{"compound": "C11H9AgClN3S", "space_group": "P-1", "method": "r2SCAN+rVV10 shifted to the HSE06 gap", "long-wavelength index of refraction": 1.90, "high-frequency dielectric constant ε∞": 3.61, "real refractive index (589 nm)": 1.96, "long-wavelength Δn": 0.484, "refractive-index anisotropy at 589 nm": 0.558, "Abbe number Vd": 18}
{"compound": "LuRu2Si2", "space_group": "I4/mmm, tetragonal", "method": "r2SCAN", "elastic tensor component C11 [GPa]": 290, "elastic tensor component C12 [GPa]": 130, "elastic tensor component C13 [GPa]": 111, "elastic tensor component C33 [GPa]": 259, "elastic tensor component C44 [GPa]": 71.1, "elastic tensor component C66 [GPa]": 126}